First-principles data

formula, space group, case, method, remark, result
Ti2RhSi2, P4/mbm, "(100) surface, 6.1 Å film", r2SCAN, -, mean nearest-neighbour (NN) spacing 2.452 angstrom; film thickness (nucleus to nucleus) 5.066 angstrom; shortest interatomic distance 2.321 angstrom
Ir₄Pb₃Ge, "Pmm2, no. 25", -, PET-OMAD-S (machine-learned potential), -, frequency of the highest optical mode at Γ in the computed cell 203.8 cm^-1
Ni8Cu3, C2/m, "(100) surface, 3.8 Å film", PBEsol, -, surface energy 2.61 J/m2
YPt₄Ge (0 0 1) surface, "Pmma, no. 51", 6.8 Å film, r2SCAN+SOC, doubtful: it includes the strain energy of another functional's geometry, surface energy 1.04 J/m2